Calculated properties

monoclinic PbSn2GeSe2Te2 (Pm), biaxially strained by +0.8% in the (001) plane; r²SCAN+rVV10 (remark: without LO-TO splitting); top zone-centre optical mode 194 cm-1
trigonal ZrHfN2 (P-3m1); DFT (PBEsol) (remark: without LO-TO splitting); top zone-centre optical mode 656 cm-1